DFT results

revPBE predicts that a film, in (001) orientation, of WNbSi₄ (thickness: approx. 12 Å) has a density of states within about 0.2 eV of the Fermi level of 0.418 states/eV per atom.
DFT-r2SCAN gives a (100)-oriented Lu₂Pd₂Pb surface in P4/mbm (7.7-Å-thick slab) a density of states within about 0.2 eV of the Fermi level of 0.551 states/eV per atom.
DFT-PBEsol gives the (111) surface of Fe (elemental iron) in Fm-3m (5.9-Å-thick slab) (remark: doubtful) a density of states within about 0.2 eV of the Fermi level of 1.637 states/eV per atom.
DFT-PBEsol predicts that Mg₂NiZnSn₂ in R3m has a density of states within about 0.2 eV of the Fermi level of 0.376 states/eV per atom.
DFT-PBE predicts that CrNbC₂ in P-6m2 has a density of states within about 0.2 eV of the Fermi level of 0.584 states/eV per atom and a mean Fermi velocity of 2.994 10⁵ m/s.
DFT-PBEsol gives a (100)-oriented PtNi₃Al₄ surface in Cmmm (14.6-Å-thick slab) a density of states within about 0.2 eV of the Fermi level of 0.439 states/eV per atom.
DFT-PBEsol gives the (100) surface of rutile-type PdF2 in P42/mnm (4.8 Å film) a density of states within about 0.2 eV of the Fermi level of 0.903 states/eV per atom.
DFT (LDA) gives the (100) surface of CoAuPb4 in I422 (10.3 Å film) a density of states within about 0.2 eV of the Fermi level of 0.752 states/eV per atom.
DFT-r2SCAN predicts that a (001)-oriented Ni₃Sn₂ surface in Pnma (4.1-Å-thick slab) has a density of states within about 0.2 eV of the Fermi level of 0.828 states/eV per atom.
PW91 predicts that a (110)-oriented BaHg surface in Pm-3m (14.4-Å-thick slab) has a density of states within about 0.2 eV of the Fermi level of 0.808 states/eV per atom.
DFT-PBEsol predicts that the (11-20) surface of FePtNi in P3m1 (5.3 Å film) has a density of states within about 0.2 eV of the Fermi level of 1.129 states/eV per atom, a spin polarisation near the Fermi level of -59.99 % and a largest spin moment on one atom of 3.019 μB.
DFT-PBEsol predicts that the (11-20) surface of EuGe2-type CaSi2 in P-3m1 (3.9 Å film) has a density of states within about 0.2 eV of the Fermi level of 0.414 states/eV per atom.
DFT-PBEsol predicts that a film, in (010) orientation, of MgAl₅ (t_film ≈ 7 Å, surface ∥ parent {110}_cubic) has a density of states within about 0.2 eV of the Fermi level of 0.481 states/eV per atom.
rev-vdW-DF2 gives CrPI in R3m a density of states within about 0.2 eV of the Fermi level of 0.615 states/eV per atom, a mean Fermi velocity of 2.401 10⁵ m/s, a spin polarisation near the Fermi level of 97.63 % and a largest spin moment on one atom of 2.237 μB.
DFT-PBE gives a (11-20)-oriented CoNi₂Si₆ surface in P-3m1 (3.8-Å-thick slab) a density of states within about 0.2 eV of the Fermi level of 0.439 states/eV per atom.
DFT (LDA) gives a (111) film of W (about 7 Å thick, with Fe for the outermost W) a density of states within about 0.2 eV of the Fermi level of 1.093 states/eV per atom, a spin polarisation near the Fermi level of -17.49 % and a largest spin moment on one atom of 2.112 μB.
r2SCAN+rVV10 predicts that a (110)-oriented Ta₂W surface in P4/mmm (6.9-Å-thick slab) has a density of states within about 0.2 eV of the Fermi level of 1.156 states/eV per atom.
PBE+D3(BJ) predicts that a sheet of 4H-NbSe2 in P-6m2 (5 layers) has a density of states within about 0.2 eV of the Fermi level of 0.869 states/eV per atom.
PBE+D3(BJ) gives TiS₂ (titanium disulphide) in P-3m1 (remark: doubtful) a density of states within about 0.2 eV of the Fermi level of 0.179 states/eV per atom.
DFT-r2SCAN gives a film, in (001) orientation, of Ba₂IrO₄ (slab thickness of about 13 Å, indexed in the ordered cell, Ba atoms nearest the surface replaced with Sr) a density of states within about 0.2 eV of the Fermi level of 0.519 states/eV per atom.
DFT-r2SCAN predicts that a (0001)-oriented TaCo₃ surface in R-3m (4.1-Å-thick slab) has a density of states within about 0.2 eV of the Fermi level of 0.695 states/eV per atom, a spin polarisation near the Fermi level of -64.32 % and a largest spin moment on one atom of 1.234 μB.
DFT-r2SCAN predicts that a (001)-oriented HfVSe₄ surface in P2₁/c (11.9-Å-thick slab) has a density of states within about 0.2 eV of the Fermi level of 0.384 states/eV per atom, a spin polarisation near the Fermi level of 88.15 % and a largest spin moment on one atom of 1.639 μB.
DFT-PBE predicts that a (11-20)-oriented AlCu surface in R-3m (4.2-Å-thick slab) has a density of states within about 0.2 eV of the Fermi level of 0.600 states/eV per atom.
DFT-PBE predicts that a film, in (001) orientation, of Nb (columbium) (~12 Å thick, outermost Nb replaced by Ti) has a density of states within about 0.2 eV of the Fermi level of 1.310 states/eV per atom.
DFT-r2SCAN predicts that MnCoAl2 in P4/mmm has a density of states within about 0.2 eV of the Fermi level of 0.341 states/eV per atom, a mean Fermi velocity of 4.904 10⁵ m/s, a spin polarisation near the Fermi level of -1.78 % and a largest spin moment on one atom of 2.626 μB.
DFT-PBE gives a film, in (111) orientation, of Co (cobalt metal) (~8 Å thick, outermost Co replaced by Rh) a density of states within about 0.2 eV of the Fermi level of 1.440 states/eV per atom, a spin polarisation near the Fermi level of -36.27 % and a largest spin moment on one atom of 1.830 μB.
DFT (LDA) gives PdNi₃ in Pmmn a density of states within about 0.2 eV of the Fermi level of 1.939 states/eV per atom, a spin polarisation near the Fermi level of -82.28 % and a largest spin moment on one atom of 0.677 μB.
DFT-PBE predicts that a (10-10)-oriented ScHf₅ surface in P-62m (14.3-Å-thick slab) has a density of states within about 0.2 eV of the Fermi level of 0.787 states/eV per atom.
DFT (LDA) predicts that a (110)-oriented AgCu₂Al₃ surface in P2/m (4.8-Å-thick slab) (remark: doubtful) has a density of states within about 0.2 eV of the Fermi level of 0.268 states/eV per atom.
DFT-PBEsol gives L11 PtCu a density of states within about 0.2 eV of the Fermi level of 0.446 states/eV per atom and a mean Fermi velocity of 7.171 10⁵ m/s.
PBE+D3(BJ) gives an isolated sheet of Mn₂VSbTe₅ in P3m1 (N = 2 layers) a density of states within about 0.2 eV of the Fermi level of 0.644 states/eV per atom, a spin polarisation near the Fermi level of 56.41 % and a largest spin moment on one atom of 4.076 μB.
DFT (LDA) gives a (101)-oriented Ni₂TlS₂ surface in I4/mmm (10.7-Å-thick slab) a density of states within about 0.2 eV of the Fermi level of 0.859 states/eV per atom.